Calculated properties

two-step (AB) thermal ALD of Mo on single-crystal Mo(110), A = MoF6, B = Zn(C2H5)2, doses: 10 Pa for 2 s then 100 Pa for 10 s, with 5 s purges / a mean-field microkinetic model on optB88-vdW//rev-vdW-DF2 (worse than guessing on published processes) (remark: this model missed its lab check; no growth of Mo, with solid C favoured; that may be false, as this functional puts deposition too far uphill; not yet steady) / net number of Mo atoms deposited per unit area per cycle at 200 °C 0.00 atoms/nm²